| compound | symmetry | functional | result | expt. |
|---|---|---|---|---|
| AuRbSiS₃ | C2/m | r2SCAN+rVV10 | hole mass (along b) 0.82 m_e; hole mass (at 13° from a) 1.0 m_e; hole mass (at 13° from the normal to the ab plane) 1.3 m_e | - |
| C₄H₁₀BClN₂O | P1̄ | r2SCAN+rVV10 | hole mass (at 17° from the normal to the bc plane) 18 m_e; hole mass (at 9° from [111]) 39 m_e | - |
| SnTiO₄ | Cm | r2SCAN | hole mass (along b) 1.6 m_e; hole mass (at 17° from c) 1.6 m_e; hole mass (at 17° from the normal to the bc plane) 2.1 m_e | - |
| ScRb₂F₅ | C2/m | r2SCAN | hole mass (at 11° from c) 24 m_e; hole mass (along b) 29 m_e | - |
| Sr2SeS | R-3m | r2SCAN+rVV10 | hole mass (in the ab plane) 0.82 m_e; hole mass (along c) 1.0 m_e | - |
| FeNiNa₂F₇ weberite | - | r2SCAN+U | hole mass (along a) 1.3 m_e | - |
| OsMgSrO₆ | P312 | r2SCAN | hole mass (in the ab plane) 9.9 m_e; hole mass (along c) 4.8 m_e | - |
| SnBaF₄ | R3̄m | r2SCAN | hole mass (in the ab plane) 2.5 m_e | - |
| LiMo2O4 | C2/c | r2SCAN+U | hole mass (at 13° from the normal to the bc plane) 2.4 m_e; hole mass (at 13° from c) 3.5 m_e; hole mass (along b) 42 m_e | - |
| LiInVCl6 | P-31c | r2SCAN+U | hole mass (in the ab plane) 11 m_e; hole mass (along c) 22 m_e | - |
| BeZnS₂ | P4̄m2 | r2SCAN | hole mass (in the ab plane) 0.63 m_e; hole mass (along c) 0.75 m_e | - |
| ThBaTl₂Se₄ | P2/m | r2SCAN+rVV10 | hole mass (at 2° from the normal to the ab plane) 0.28 m_e; hole mass (along b) 0.43 m_e; hole mass (at 2° from a) 0.74 m_e | - |
| V₂NbTaO₆ | R3 | r2SCAN+U | hole mass (in the ab plane) 4.7 m_e; hole mass (along c) 2.3 m_e | - |
| NaFeO3 | R-3 | r2SCAN+U | hole mass (in the ab plane) 2.1 m_e; hole mass (along c) 48 m_e | - |
| VAgS₂ | P6̄m2 | r2SCAN | hole mass (in the ab plane) 1.6 m_e; hole mass (along c) 2.1 m_e | - |
| YLi₂NaSb₂ | P3̄m1 | r2SCAN | hole mass (in the ab plane) 0.66 m_e; hole mass (along c) 0.10 m_e | - |
| InCu₂LaO₄ | P3̄m1 | r2SCAN | hole mass (in the ab plane) 2.4 m_e; hole mass (along c) 19 m_e | - |
| IrCoV₂Ge₂ | Pm | r2SCAN | hole mass (at 2° from a) 1.4 m_e; hole mass (along b) 1.5 m_e; hole mass (at 2° from the normal to the ab plane) 2.9 m_e | - |
| C₁₄H₁₄O₂Se | P1̄ | r2SCAN+rVV10 | hole mass (at 11° from the normal to the ab plane) 14 m_e; hole mass (at 5° from the normal to the ac plane) 32 m_e; hole mass (at 11° from a) 43 m_e | - |
| AuAc₃O₆ | P2/m | r2SCAN | hole mass (at 8° from c) 1.7 m_e; hole mass (along b) 1.8 m_e; hole mass (at 8° from the normal to the bc plane) 4.8 m_e | - |
| CdGeAsP | Cc | r2SCAN | hole mass (at 19° from the normal to the ab plane) 0.13 m_e; hole mass (along b) 0.43 m_e; hole mass (at 19° from a) 0.47 m_e | - |
| SnS | Cmcm | r2SCAN+rVV10 | hole mass (along b) 0.89 m_e; hole mass (along c) 1.3 m_e; hole mass (along a) 4.3 m_e | SnS (orthorhombic, Pnma): hole mass 0.2 m_e (single crystal, in the basal plane, infrared free-carrier reflection), hole mass 0.95 m_e (density-of-states) |
| Ca2Cu(AsO4)2·2H2O | P21/c | r2SCAN | hole mass (at 3° from c) 6.3 m_e | - |
| TaCa₂TlO₆ | R3 | r2SCAN | hole mass (in the ab plane) 9.1 m_e; hole mass (along c) 2.8 m_e | - |
| SnCaBa | P6₃mc | r2SCAN | hole mass (in the ab plane) 1.2 m_e; hole mass (along c) 0.29 m_e | - |
| RuPd₂F₈ | C2/m | r2SCAN | hole mass (along b) 0.73 m_e | - |
| ZnKAs | P6̄m2 | r2SCAN+rVV10 | hole mass (in the ab plane) 0.28 m_e; hole mass (along c) 7.5 m_e | - |
| CsAgAu2Se2 | C2/m | r2SCAN+rVV10 | hole mass (at 6° from the normal to the bc plane) 0.38 m_e; hole mass (along b) 0.43 m_e; hole mass (at 6° from c) 0.79 m_e | - |
| GaAgCl₄ | I4̄ | r2SCAN+rVV10 | hole mass (in the ab plane) 7.8 m_e; hole mass (along c) 17 m_e | - |
| LaCrAs₂O₈ | P3̄m1 | r2SCAN+U | hole mass (in the ab plane) 5.0 m_e | - |
| Ca4ZnCoSi4O14 | P-4 | r2SCAN+U | hole mass (in the ab plane) 13 m_e | - |
| AcMoP₂O₈ | P3̄ | r2SCAN+U | hole mass (in the ab plane) 10 m_e; hole mass (along c) 2.0 m_e | - |